DFT results

| Compound | Symmetry | System | Theory | Remark | Formation energy [eV/atom] |
|---|---|---|---|---|---|
| YIn4N5 | C2/m | - | MACE-MPA-0 (machine-learned potential) | - | -0.15 |
| orthorhombic Mn$_5$FeAs$_4$ | Cmc2$_1$, No. 36 | - | DFT (PBE) | - | -0.14 |
| monoclinic HfZr$_2$GeO$_8$ | P2/m, No. 10 | - | DFT (PBEsol) | - | -2.92 |
| SrAl2NbO6 | R32 | - | DFT (PBEsol) | - | -2.72 |
| Ta3W3C2N | P3 | - | DFT (r2SCAN) | - | -0.45 |
| Ga4As3F3 | C2 | - | DFT (PBE) | - | -1.01 |
| cubic TaWMoAl | F$\bar{4}$3m, No. 216 | - | DFT-LDA | - | 0.08 |
| tetragonal NiCu$_2$Zn | P4/mmm, No. 123 | - | WC | - | -0.13 |
| rhombohedral Fe$_5$Mn$_3$Pt$_2$ | R$\bar{3}$m, No. 166 | - | MACE-MPA-0 (machine-learned potential) | - | 0.03 |
| trigonal AsAlN$_2$ | P3m1, No. 156 | - | DFT (PBEsol) | - | -0.25 |
| BaFe2S3 | Cmcm | - | PET-OMat-S (machine-learned potential) | - | -1.00 |
| cubic TiZn$_2$ | Fd$\bar{3}$m, No. 227 | Fd-3m symmetry before optimization | DFT (PBEsol) | - | -0.21 |
| orthorhombic HfZr$_3$O$_8$ | Pmm2, No. 25 | - | DFT (PBEsol) | doubtful: it includes the strain energy of another functional's geometry | -3.57 |
| orthorhombic zirconium diantimonide | Fddd, No. 70 | - | DFT-LDA | doubtful: it includes the strain energy of another functional's geometry | -0.48 |
| trigonal Cu$_2$InGaO$_4$ | P$\bar{3}$m1, No. 164 | - | SevenNet-0+D3(BJ) (machine-learned potential) | - | -1.23 |
| BaCuO2 | Cmcm | - | DFT (PBEsol) | - | -1.75 |